[transition-state theory on HSE06-D3(BJ)//r2SCAN+rVV10] amorphous SiO2 with 4.1 OH per 100 Å² of surface, butanoic acid adsorbed, 1.45 nm² supercell (remark: not checked against measurements; one patch of a glass that a learned potential made; the slab has a lower form): Arrhenius parameter Ea of molecular desorption at 250 °C = 1.26 eV, log10 of the molecular desorption rate constant in s⁻¹ at 150 °C = 3.5, log10 of the molecular desorption rate constant in s⁻¹ at 250 °C = 6.4, log10 of the molecular desorption rate constant in s⁻¹ at 350 °C = 8.4, log10 of the molecular desorption rate constant in s⁻¹ at 450 °C = 9.8